Computed values

* gas-phase reaction SeCl(OiPr) → SeCl + OiPr: a collision-limit estimate on r2SCAN-D4//PBE0-D3(BJ) (remark: not checked against measurements) log10 of an upper bound on the high-pressure rate constant in s⁻¹ (200 °C) -6.3, log10 of an upper bound on the high-pressure rate constant in s⁻¹ (300 °C) -2.0, log10 of an upper bound on the high-pressure rate constant in s⁻¹ (400 °C) 1.0
* β-phase Ga₂O₃ (C2/m) at a doping level of 3.2×10²¹ cm⁻³ (Al substituting for 8.33% of the Ga atoms), ordered array of neutral impurities, 6 nearest-neighbor O, pure host's r2SCAN lattice, local symmetry Cs, spin-orbit coupling neglected: HSE06 on r2SCAN geometries (remark: not checked against measurements; another form is close in energy, and other methods may prefer it) number of free carriers per dopant in the host's bands 0.00, calculated gap between the doped cell's filled and empty bands (at the sampled k-points) 4.200 eV
* gas-phase dissociation As(iPr)Cl2⁻ → AsCl2⁻ + iPr: ωB97M-V//ωB97X-D3(BJ) (remark: not checked against measurements; a ground state's spin is unsure) dissociation energy at 0 K 2.15 eV
* single Co adatom on monolayer WSe₂, not reacted with the substrate: rev-vdW-DF2 (remark: the same calculation in r2SCAN+rVV10 missed its lab check) binding energy against the free atom (positive if bound) 2.08 eV
* Rh growth on the Rh(111) surface by thermal ALD with Rh(EtCp)(COD)/O₃/H₂ cycles, doses: 10 Pa for 2 s then 100 Pa for 10 s then 100 Pa for 10 s, with 5 s purges, cod: 1,5-cyclooctadiene: a mean-field microkinetic model on optB88-vdW//rev-vdW-DF2 (worse than guessing on published processes) (remark: this model missed its lab check; the model has no sink for the precursor's carbon, so any that stays limits growth; near this end, the cycles swing, perhaps falsely, and their mean is taken) lowest temperature of the ALD window (scanned from 50 to 400 °C) 125 °C
* Cu interstitial in a-CaMgSi₂O₆, net charge -1, Fermi energy at midgap, cell average over ground-state sites: HSE06 on r2SCAN geometries (remark: not checked against measurements; a learned potential made the glass) solution energy (against a free Cu atom) 0.66 eV
* CH₂CHCCH* → CH₂CHCC* + H* on the Al-terminated Al₃Ta(110) surface: RPBE//rev-vdW-DF2 activation barrier from the adsorbed reactant 1.33 eV, energy of the transition state relative to the gas-phase reactant 0.16 eV
* adsorbate-free GaN(101̄0), reaction Ga(CH3)3(g) → Ga(CH3)2* + CH3* (dissociative adsorption; Ga(CH3)2 goes to the N atom and CH3 to the Ga atom) at two bonded surface atoms (bare Ga and bare N), 1.32 nm² supercell: r2SCAN+rVV10 (remark: this method missed its lab check on barriers; no saddle was found; the barrier from the intact adsorbed state is unknown) activation barrier (from the start of the path) 0.00 eV
* a free-standing (112) film of 8 cation layers cut from tetragonal (P42/nmc) Hf0.5Zr0.5O2, indexed on a 3.6 × 3.6 × 5.2 Å cell, Hf and Zr in alternate planes, with 3 HF taken up on each face per 37 Å² cell: r2SCAN on r2SCAN+rVV10 geometries (remark: not checked against measurements) energy of the crystal that it was cut from relative to the bulk monoclinic (P21/c) phase 114.1 meV per cation
* single Cu adatom on the Pd(111) surface: r2SCAN+rVV10 (remark: this method missed its lab check on barriers; the slab's magnetism may be an artefact) hopping diffusion barrier in the easiest direction 0.127 eV
* hydrogenated amorphous silicon carbonitride (SiCN:H) with 39% H (modelled as Si36N22C28H54), reaction Si-C + H2S → Si-SH + H-C of one molecule with one Si-C bond, mean over 3 typical bonds: r2SCAN on r2SCAN+rVV10 geometries (remark: the same calculation in r2SCAN+rVV10 missed its lab check on reaction energies; the glass is a bond-switching model; many such bonds gave no path) reaction energy (from the free gas and the empty glass, negative if favourable) 1.68 eV
* dissociation step *CH₃NC(CH₃)NCH → *CH₃CNCH₃ + *HCN on the (101̄1) facet of Ru: rev-vdW-DF2 N-C distance in the transition state (breaking bond) 1.92 Å, magnitude of the transition state's imaginary frequency (rigid slab) 396 cm-1, net Bader charge on the adsorbate in the transition state -1.01 e, zero-point correction to the forward barrier -0.09 eV